silicon substituting for aluminum together with added hydrogen near the amorphous Al₂O₃/amorphous InGaZnO₄ interface (0.9 Å from interface 1 on the amorphous Al₂O₃ side) was studied in HSE06 hybrid DFT (remark: one site in one model; a metastable level; the passivant doesn't stay bonded at the defect; this method missed its lab check), where its (+1/0) charge transition level above the a-InGaZnO₄ VBM equals 1.48 eV.
near-interface oxygen vacancy in a-SiO₂/a-InGaZnO₄, structural model 2 (1.2 Å from interface 1 on the amorphous InGaZnO₄ side) was studied in HISS (remark: one site in one model; one charge is only metastable; the defect moves or rebonds away from this site; a lower state of another sort isn't counted; an unsure charge correction; a lower structure may be missing; the same calculation in HSE06 missed its lab check), where its (+2/+1) charge transition level above the a-InGaZnO₄ VBM equals 5.43 eV.
Within HISS, substitutional C on an O site near the amorphous HfO₂/amorphous InGaZnO₄ interface (6.1 Å from interface 1 on the amorphous InGaZnO₄ side) (remark: one site in one model; one charge is only metastable; the glass itself may hold the carrier; includes a wider rearrangement of the stack; an unsure charge correction; the same calculation in HSE06 missed its lab check) is found to have a (+6/+4) charge transition level above the a-InGaZnO₄ VBM of 4.20 eV.